{"formula": "zinc blende GaAs", "case": "point defect V_As, charge +2, spin 1/2, about C3v symmetry, nucleus: As with 4 Ga at 2.45 to 2.46 Å, 6.03 Å from the atom with the most spin, mean of 6 alike", "xc": "HSE06", "remark": "this charge is never the stable one; the isotropic part lacks core polarization; in a test radical the isotropic part was over 25% off the all-electron value", "smallest-magnitude principal value of the ⁷⁵As hyperfine tensor [MHz]": 14.7, "intermediate-magnitude principal value of the ⁷⁵As hyperfine tensor [MHz]": 15.6, "principal HFCC A(⁷⁵As), greatest in magnitude [MHz]": 18.7}